DFT results

compound & symmetry & system & functional & remark & surface energy [J/m²] \\
\hline
Sc4SiSe3 & I4/mmm & (100) surface, 10.8 Å film & HSE06 & doubtful: it includes the strain energy of another functional's geometry & 0.59 \\
(101)-oriented Rb$_{2}$NiBr$_{4}$Cl$_{2}$ surface & I4/mmm & 11.6-Å-thick slab & MACE-MPA-0 (machine-learned potential) & - & 0.08 \\
(010)-oriented CuSnSbSe$_{3}$ surface & P2$_{1}$/m & 6.0-Å-thick slab & r²SCAN & doubtful: it includes the strain energy of another functional's geometry & 0.30 \\
(10$\bar{1}$0)-oriented Nb$_{3}$W$_{2}$Mo$_{4}$ surface & P$\bar{3}$m1 & 7.8-Å-thick slab & PET-MAD-S 1.6 (machine-learned potential) & - & 3.15 \\
Ca3Y & P4/nmm & (110) surface, 8.0 Å film & r2SCAN+SOC & doubtful: it includes the strain energy of another functional's geometry & 0.59 \\
(101)-oriented SrNi$_{4}$In$_{2}$ surface & I4/mcm & 11.0-Å-thick slab & MACE-MPA-0 (machine-learned potential) & - & 1.05 \\
SrZnO2 & Pnma & (100) surface, 14.5 Å film & GGA-PBEsol & doubtful: the cells may differ in a second way, such as a distortion that only some of them made, so their differences needn't come from the stated change & 1.16 \\
Zr2O & P-3m1 & (11-20) surface, 4.9 Å film & r²SCAN & - & 1.84 \\
Mg2ZrIr3 & Cmmm & (010) surface, 6.7 Å film & r2SCAN+SOC & - & 2.25 \\
(001)-oriented Ra$_{2}$AuO$_{3}$ surface & Immm & 13.4-Å-thick slab & r²SCAN & - & 0.51 \\
Pt3Au2Cu4 & C2/m & (100) surface, 8.0 Å film & r²SCAN & - & 1.73 \\
ZrCoSi & Pnma & (010) surface, 5.7 Å film & LDA & doubtful: it includes the strain energy of another functional's geometry & 2.72 \\
Y2ScAg & P4/mmm & (110) surface, 7.4 Å film & GGA-PBEsol & - & 1.05 \\
(100)-oriented KNaGdTaO$_{5}$ surface & P4/nmm & 11.3-Å-thick slab & HISS & doubtful: it includes the strain energy of another functional's geometry & 0.78 \\
hexagonal CsMgBr₃(101̄0) slab & P6₃/mmc & t_film = 6.5 Å & GGA-PBEsol & - & 0.09 \\
Sr2MgSb2 & Cmc21 & (100) surface, 7.1 Å film & HISS & doubtful: it includes the strain energy of another functional's geometry & 0.82 \\